Simulation summary

| Formula | Space group | Case | Functional | Remark | Result |
|---|---|---|---|---|---|
| Zn<sub>2</sub>Y<sub>3</sub>Si | P4/mmm | - | HSE06 | - | density of states within about 0.2 eV of the Fermi energy 0.427 states/eV per atom |
| CdZnIn4O8 | R3m | - | N12-SX | - | calculated lowest direct bandgap 2.138 eV |
| Pd2ZnAl | P4/mmm | on the lattice of Pd2AuAl | HSE06 | - | density of states within about 0.2 eV of the Fermi energy 0.365 states/eV per atom; ⟨v<sub>F</sub>⟩ 7.246 10⁵ m/s |
| L12 Rh<sub>3</sub>Ta | - | -1.2% axial strain in the [110] direction | mTASK | - | calculated energy band gap 0.00 eV |
| Co<sub>6</sub>TiHfSc<sub>4</sub> | I4/mmm | - | SevenNet-0 (machine-learned potential) | without LO-TO splitting | maximum zone-center phonon frequency (no LO-TO splitting) 211 cm^-1 |
| Zn<sub>5</sub>Ni<sub>4</sub>Ir | P4/mmm | - | HSE06 | - | density of states within about 0.2 eV of the Fermi energy 0.284 states/eV per atom |
| ZrNa<sub>2</sub>F<sub>6</sub> | P-62m | - | HSE06+BSE | - | ground-state direct-exciton binding energy 2.556 eV; spectral position of the lowest-energy bright exciton 7.391 eV; n<sub>BSE</sub>(589 nm) 1.620 |
| V<sub>2</sub>TaGe<sub>6</sub> | C222 | - | PBEsol | - | bulk elastic modulus 155 GPa |